First-principles data

formula, system, method, remark, result
the reaction acac* + H2O* → Hacac* + OH* on Rh(211), "Hacac: acetylacetone (enol), acac: acetylacetonate", rev-vdW-DF2, this method missed its lab check, E_a relative to separately adsorbed reactants 0.26 eV
bare RuAl(110), "Si atom (bonded to 2 N and 2 C) of intact adsorbed SiMe2(NMe2)2, coverage 1.00 per nm²", r²SCAN ΔSCF on r²SCAN+rVV10 geometries, not checked against measurements; the hole is probably overscreened in this small cell, "core-level Si 2p3/2 binding-energy shift (relative to Si bonded to 2 N and 2 C in gaseous SiMe2(NMe2)2, after adding the adsorbate-free surface's work function) 0.69 eV; final-state (screening) part of the Si 2p3/2 shift (relative to Si bonded to 2 N and 2 C in gaseous SiMe2(NMe2)2, after adding the adsorbate-free surface's work function) -1.84 eV"
one Co adatom at the triangular-microfaceted B step of the Cu(111) surface, -, r²SCAN+rVV10, this method missed its lab check on barriers, "upper-terrace diffusion barrier (hopping) 0.034 eV; E_a for hopping along the step foot 0.351 eV; activation energy for hopping down over the step edge, starting at the upper edge 0.615 eV; ES barrier for descent by hopping, E_saddle(step) − E_saddle(terrace) 0.581 eV; step-descent barrier by exchange, from the upper step edge 0.148 eV; Ehrlich–Schwoebel barrier for exchange (step-descent saddle energy minus terrace saddle energy) 0.114 eV"
the sublimation 1/4 Zn4(dmae)4(Et)4(s) → ZnC6H15NO(g), "molecular crystal, space group P21/c, 4 formula units per primitive cell, an ordered model of a disordered crystal", r²SCAN-D4//rev-vdW-DF2, the same calculation in rev-vdW-DF2 missed its lab check on differences between like compounds, "ΔE_sub (static, no vibrations) 139.0 kJ mol⁻¹; approximate solid-to-gas enthalpy change at 298 K (static energy change − 2RT) 134.0 kJ mol⁻¹"